{"compound": "gaseous BCl2(NMe3)", "system": "name: dichloro(trimethylamine)boron", "method": "binary-encounter-Bethe (BEB) theory on G0W0 levels//ωB97X-D3(BJ)", "remark": "not checked against measurements", "8 eV total electron ionisation (EI) cross-section [Å²]": 0.300, "10 eV total electron ionisation (EI) cross-section [Å²]": 0.678, "12 eV total electron ionisation (EI) cross-section [Å²]": 1.44, "15 eV total electron ionisation (EI) cross-section [Å²]": 3.59, "20 eV total electron ionisation (EI) cross-section [Å²]": 8.14, "30 eV total electron ionisation (EI) cross-section [Å²]": 14.7}
{"compound": "gaseous InMe(iBu)", "system": "name: isobutyl(methyl)indium", "method": "binary-encounter-Bethe (BEB) theory on G0W0 levels//ωB97X-D3(BJ)", "remark": "not checked against measurements", "8 eV total electron ionisation (EI) cross-section [Å²]": 0.282, "10 eV total electron ionisation (EI) cross-section [Å²]": 0.886, "12 eV total electron ionisation (EI) cross-section [Å²]": 1.62, "15 eV total electron ionisation (EI) cross-section [Å²]": 3.89, "20 eV total electron ionisation (EI) cross-section [Å²]": 8.39, "30 eV total electron ionisation (EI) cross-section [Å²]": 14.7}
{"compound": "gaseous OsMe3", "system": "name: trimethylosmium", "method": "binary-encounter-Bethe (BEB) theory on G0W0 levels//ωB97X-D3(BJ)", "remark": "not checked against measurements", "8 eV total electron ionisation (EI) cross-section [Å²]": 0.263, "10 eV total electron ionisation (EI) cross-section [Å²]": 1.21, "12 eV total electron ionisation (EI) cross-section [Å²]": 2.41, "15 eV total electron ionisation (EI) cross-section [Å²]": 4.82, "20 eV total electron ionisation (EI) cross-section [Å²]": 9.11, "30 eV total electron ionisation (EI) cross-section [Å²]": 14.5}
{"compound": "gaseous Mg(tBu)2", "system": "name: bis(tert-butyl)magnesium", "method": "binary-encounter-Bethe (BEB) theory on Hartree-Fock orbitals with an ωB97M-V threshold", "remark": "not checked against measurements", "8 eV total electron ionisation (EI) cross-section [Å²]": 0.200, "10 eV total electron ionisation (EI) cross-section [Å²]": 0.910, "12 eV total electron ionisation (EI) cross-section [Å²]": 1.79, "15 eV total electron ionisation (EI) cross-section [Å²]": 4.15, "20 eV total electron ionisation (EI) cross-section [Å²]": 9.79, "30 eV total electron ionisation (EI) cross-section [Å²]": 17.8}